MACE-MPA-0 (machine-learned potential) predicts that WSi in P4/nmm has a B$_{0}$ of 292 GPa.

PBEsol predicts that AgGaSe$_{2}$ in P$\bar{4}$m2 has a B$_{0}$ of 62 GPa. In experiments on AgGaSe2 (chalcopyrite, I-42d), the bulk modulus is 54.8 GPa.

SevenNet-0 (machine-learned potential) predicts that Mn$_{3}$CoNi$_{12}$ in P4/mmm has a B$_{0}$ of 179 GPa.

PBEsol gives Y$_{6}$Al$_{3}$O$_{2}$ in I4/mmm (in the Y$_{6}$In$_{3}$O$_{2}$ lattice) a B$_{0}$ of 58 GPa.

r2SCAN predicts that Au$_{2}$AgPd$_{2}$Zn$_{2}$ in C2/m has a B$_{0}$ of 136 GPa.

r2SCAN gives La4Al3Ga in C2/m a B$_{0}$ of 55 GPa.

PBEsol predicts that MgTiF$_{6}$ in R$\bar{3}$ (remark: doubtful: the cell may not be fully relaxed) has a B$_{0}$ of 19 GPa.

SevenNet-l3i5 (machine-learned potential) predicts that CaGaIn in P6$_{3}$/mmc has a B$_{0}$ of 39 GPa.

SOGGA predicts that Ba4SrPbN2Bi2 in Cmmm has a B$_{0}$ of 44 GPa.

PET-OMat-S (machine-learned potential) predicts that Au$_{3}$Ni$_{4}$ in C2/m has a B$_{0}$ of 168 GPa.

SevenNet-l3i5 (machine-learned potential) predicts that NaAlCr$_{2}$O$_{8}$ in C2/m has a B$_{0}$ of 37 GPa.

PBEsol predicts that AlB$_{2}$ in P6/mmm (in the MgB$_{2}$ lattice) has a B$_{0}$ of 119 GPa. Experimentally, unstrained AlB2 (P6/mmm) has a bulk modulus of 170 GPa.

PBEsol predicts that 2H-Si has a B$_{0}$ of 94 GPa. When Si (cubic diamond, Fd-3m) is measured, the bulk modulus is 98 GPa (298 K).

PET-OMat-S (machine-learned potential) gives Mn$_{3}$Fe$_{6}$Ni$_{4}$Pd$_{2}$ in P$\bar{1}$ a B$_{0}$ of 105 GPa.

PET-OMat-S (machine-learned potential) predicts that ordered YGa$_{0.5}$Al$_{0.5}$ in P4/mmm has a B$_{0}$ of 65 GPa.

PET-MAD-S 1.6+D3(BJ) (machine-learned potential) predicts that CsNa$_{2}$VSe$_{4}$ in I$\bar{4}$2m has a B$_{0}$ of 22 GPa.

WC gives 9R-ZnS a B$_{0}$ of 71 GPa. As measured, ZnS (phase not stated) has a bulk modulus of 77 GPa.

PBEsol predicts that RbAlBiH in R3m has a B$_{0}$ of 24 GPa.

Stillinger-Weber (force field) gives Cd$_{5}$ZnSe$_{4}$Te$_{2}$ in P3m1 a B$_{0}$ of 50 GPa.

PET-OMat-S (machine-learned potential) predicts that TiSn$_{2}$ in Fddd (in the MoSn$_{2}$ lattice) has a B$_{0}$ of 88 GPa.

PET-OMat-S (machine-learned potential) predicts that CrGe$_{2}$ in P6$_{2}$22 has a B$_{0}$ of 170 GPa.

EAM (force field) gives Ag$_{8}$Co in I4/mmm (remark: not the ground state) a B$_{0}$ of 112 GPa.

PET-OMat-S+D3(BJ) (machine-learned potential) gives Mg$_{2}$HgZn$_{2}$S$_{5}$ in I$\bar{4}$m2 a B$_{0}$ of 65 GPa.

rVV10 predicts that Si4H8N2S2 in C2/c has a B$_{0}$ of 12 GPa.